## orthorhombic Nb$_{5}$Re [Cmmm, no. 65]
r2SCAN meta-GGA results
heat of formation: -0.14 eV atom⁻¹

## tetragonal Al$_{16}$Si$_{8}$Se$_{7}$S [I$\bar{4}$, no. 82]
r²SCANh results
heat of formation: -0.40 eV atom⁻¹

## hexagonal Tl$_{3}$MnO$_{4}$ [P6$_{3}$, no. 173]
r²SCAN+U results
heat of formation: -1.14 eV atom⁻¹

## triclinic Pt$_{7}$Sn(SO$_{4}$)$_{8}$ [P$\bar{1}$, no. 2]
HSE06 hybrid DFT results
heat of formation: -1.00 eV atom⁻¹

## gray arsenic [R$\bar{3}$m, no. 166]
optB86b-vdW results
heat of formation: 0.00 eV atom⁻¹
measured: As (yellow): formation enthalpy 14.6 kJ/mol (298 K)

## cubic OsCu$_{63}$ [Fm$\bar{3}$m, no. 225]
r2SCAN meta-GGA results
heat of formation: 0.02 eV atom⁻¹

## orthorhombic Ba$_{2}$RuO$_{3}$ [Immm, no. 71]
r²SCAN+rVV10 results
heat of formation: -2.23 eV atom⁻¹

## monoclinic Th$_{3}$Pd$_{2}$Si$_{4}$ [C2/m, no. 12]
r2SCAN meta-GGA results
heat of formation: -0.97 eV atom⁻¹

## FeZrI6 [P-31c]
r²SCAN+rVV10 results
heat of formation: -0.78 eV atom⁻¹

## GdNiO3 [Pnma]
r2SCAN meta-GGA results
heat of formation: -2.46 eV atom⁻¹

## rhombohedral ErInTe$_{2}$ [R$\bar{3}$m, no. 166]
r²SCAN+rVV10 results
heat of formation: -1.11 eV atom⁻¹

## monoclinic KLiMgTe$_{2}$ [P2/m, no. 10]
r2SCAN meta-GGA results
heat of formation: -1.23 eV atom⁻¹

## monoclinic AgTa$_{2}$Te$_{4}$ [Pm, no. 6]
r2SCAN meta-GGA results
heat of formation: -0.34 eV atom⁻¹

## orthorhombic CoRhAs [Pnma, no. 62]
r2SCAN meta-GGA results
heat of formation: -0.25 eV atom⁻¹

## AgIn3Sb2Te2 [P-4m2]
r2SCAN meta-GGA results
heat of formation: -0.30 eV atom⁻¹

## orthorhombic Dy$_{2}$Ni$_{2}$Hg [Cmmm, no. 65]
r2SCAN meta-GGA results
heat of formation: -0.52 eV atom⁻¹